DFT results

orthorhombic HfO4Ti(100) slab [Pmma, No. 51], 3.9 Å thick
functional: HSE06
calculated electronic band gap: 4.40 eV
observed: HfO4Ti (orthorhombic, Pbcn): optical gap = 3.42 eV (film, annealed, indirect allowed transition, XPS Hf:Ti 0.38:0.62, optical absorption)

tetragonal AlGeHf4 [I422, No. 97]
functional: PBEsol
atomic volume: 19.2 Å3/atom

CuAl2-type AgIn2(101) slab, 11.1 Å thick
functional: LDA
work function φ: 4.28 eV

powellite (CaMoO4), (001) face, 5.8 Å thick
functional: MS2
remark: doubtful: it includes the strain energy of another functional's geometry
surface energy per unit area: 0.48 J m⁻²

hexagonal CInNbSc [P63mc, No. 186]
functional: SevenNet-0 (machine-learned potential)
VRH shear modulus G: 39.37 GPa
Hill-averaged Young's modulus: 106.6 GPa
elastic stiffness c11: 179.3 GPa
elastic stiffness c12: 94.63 GPa
elastic stiffness c13: 91.00 GPa
elastic stiffness c33: 180.8 GPa

tetragonal CGeSi2 [P-4m2, No. 115], neutral silicon-on-carbon antisite (Si_C), 32 atoms/cell
functional: PBEsol
DOS near EF (about ±0.4 eV): 0.175 states/eV per atom

orthorhombic GeSi5W3(100) slab [Fmm2, No. 42], 6.8 Å thick
functional: PBE
work function φ: 4.37 eV

monoclinic NbP4Ta(010) slab [Cm, No. 8], 9.7 Å thick
functional: PBEsol
mean nearest-neighbour (NN) spacing: 2.400 Å
z_max − z_min of the slab's atomic positions: 8.179 Å
minimum atomic pair distance r_min: 2.175 Å

NTi(001) slab, 6.3 Å thick
functional: PBE
DOS near EF (about ±0.2 eV): 0.383 states/eV per atom

NbMo3S8 [P-6m2], neutral H interstitial, 36-atom cell, from the pure elements
functional: PBE+D3(BJ)
formation energy: 1.26 eV

cubic H2Sr(111) slab [Fm-3m, No. 225], 6.8 Å thick
functional: PBE
surface energy per unit area: 0.30 J m⁻²

3R-InSe, 2D sheet, 3-layer slab
functional: HSE06
calculated lowest direct bandgap: 1.516 eV
observed: bulk InSe (rhombohedral, R3m): smallest direct gap = 1.35 eV

Cu(001) slab, 3.6 Å thick
functional: EAM (force field)
surface energy per unit area: 1.30 J m⁻²
observed: Cu (Fm-3m): mean surface energy = 1.73 J/m² (at high temperature, in vacuum or inert gas, zero creep)

tetragonal HfO4Zr [P-4m2, No. 115], neutral hafnium monovacancy (V_Hf), relative to the pure elements, supercell of 24 atoms
functional: SevenNet-0+D3(BJ) (machine-learned potential)
formation energy: 16.32 eV

Zn2SiO4 [Pbam], (010) surface, 4.7 Å film
functional: PBEsol
valence band maximum below the vacuum level: 5.18 eV

NbTi3Si4 [Pmmm]
functional: PBEsol
DOS near EF (about ±0.4 eV): 0.601 states/eV per atom

ε-H2Hf, neutral hydrogen monovacancy (V_H), H-rich limit, 24-atom supercell
functional: optB88-vdW
remark: doubtful: it includes the strain energy of another functional's geometry
formation energy: 0.78 eV

tetragonal MoO8Pb2W [I-4, No. 82]
functional: PBE
effective mass of electrons: 1.20 m_0

cubic Al2Ti(111) slab [Fm-3m, No. 225], 10.7 Å thick
functional: PBE
remark: doubtful: the cells may differ in a second way, such as a distortion that only some of them made, so their differences needn't come from the stated change
DOS near EF (about ±0.2 eV): 1.101 states/eV per atom

GeBi2S2Te2 [R3m]
functional: LDA
incompressibility: 46 GPa

rhombohedral CdS3Sn [R3m, No. 160], 2D sheet, 3-layer slab
functional: PBE+D3(BJ)
DOS near EF (about ±0.2 eV): 0.255 states/eV per atom

ScAlN2 [P3m1]
functional: HSE06
calculated largest eigenvalue gap in the neighborhood of the Fermi level: 4.555 eV
calculated HOMO-LUMO energy gap ΔEHL: 4.555 eV

orthorhombic Al2AsP(100) slab [Pmn21, No. 31], 9.9 Å thick
functional: PBEsol
mean nearest-neighbour (NN) spacing: 2.372 Å
z_max − z_min of the slab's atomic positions: 8.453 Å
minimum atomic pair distance r_min: 2.324 Å

L11 CuNi(10-10) slab, 5.7 Å thick
functional: RPBE
work function φ: 4.54 eV